Within rev-vdW-DF2//r²SCAN+rVV10, the etch step (*O)2SiF2 + HF(g) + NH3(g) → (*O)SiF3 + *OH + NH3(g) (HF breaking the Si-O back bond, with NH3 as the proton's relay; once the site has reacted with 1 HF) on a-SiO<sub>2</sub> with 4.1 F atoms/nm² (at the Si that starts bonded to F at 1.56, F at 1.57, O at 1.60 and O at 1.60 Å, whose 1.60 Å bond breaks, 1.45 nm² cell) (remark: r2SCAN+rVV10 missed its lab check on barriers; one patch of a glass that a learned potential made; one site of one small amorphous model; the surface is metastable, as it has a lower form) is found to have an activation barrier from an intermediate of 0.28 eV, a ΔE‡ measured from the separated reactants of -1.04 eV, a reverse activation energy from an intermediate of 0.43 eV and an overall energy barrier (largest increase from any state to a subsequent one, including desorption) of 0.84 eV.

The reaction Ga-N-H* + TiCl4 → Ga-N-TiCl3* + HCl (next cycle's ligand exchange; following N-H* + GaMe3 → N-GaMe2* + CH4 and then N-GaMe2* + NH3 → N-GaMe(NH2)* + CH4 and then N-GaMe(NH2)* + NH3 → N-Ga(NH2)2* + CH4; the grafted Ga is bonded to one N and one NH2 of the surface) on (0001) surface of β-Si<sub>3</sub>N<sub>4</sub> covered with NH<sub>2</sub> (6.0 nm⁻²) and NH (6.0 nm⁻²) (1.50 nm² cell) was studied in RPBE//r²SCAN+rVV10 (remark: r2SCAN+rVV10 missed its lab check on barriers; a higher saddle may lie on the way), where its activation energy E<sub>a</sub> measured from the adsorbed state equals 0.88 eV, its E(TS) − E(separated reactants) equals -0.01 eV and its reverse barrier height measured from the adsorbed product state equals 0.17 eV.

Within RPBE//r²SCAN+rVV10, the reaction Si(SiH3)4(g) → Si(SiH3)3* + SiH3* (dissociative adsorption) at the two atoms of one dimer (bare Si and bare Si) on otherwise saturated H/Si(001)-(2×1) surface (2.36 nm² cell) (remark: r2SCAN+rVV10 missed its lab check on barriers) is found to have an activation energy E<sub>a</sub> measured from the adsorbed state of 0.86 eV, an E(TS) − E(separated reactants) of 1.35 eV, a reverse barrier of 2.59 eV and an effective barrier (largest climb from any state to a later one along the reaction path) of 1.35 eV.

The reaction Ge-H* + Ti(NMe2)4 → Ge-NMe2* + TiH(NMe2)3 (ligand's swap with surface hydrogen) on H-passivated Ge(100)-(2×1), each dimer atom bonded to one H (1.28 nm² cell) was studied in r²SCAN+rVV10 (remark: not checked against measurements; a lower path may exist), where its E<sub>a</sub> from the adsorbed state equals 0.95 eV, its apparent barrier referenced to separated reactants equals 0.30 eV, its reverse activation energy from an intermediate equals 0.19 eV and its overall energy barrier including desorption (largest rise from any state to a later one) equals 1.50 eV.

Within r²SCAN+rVV10, the reaction O-H* + Si(OMe)4 → O-Si(OMe)3* + MeOH (first ligand exchange) on hydroxylated α-Al2O3(0001), with 15.3 bridging OH per nm² (1.37 nm² cell) (remark: this method missed its lab check on barriers) is found to have an activation energy E<sub>a</sub> measured from the adsorbed state of 0.74 eV, an E(TS) − E(separated reactants) of -0.14 eV, a reverse barrier height measured from the adsorbed product state of 1.10 eV and an overall energy barrier including desorption (largest rise from any state to a subsequent one) of 0.75 eV.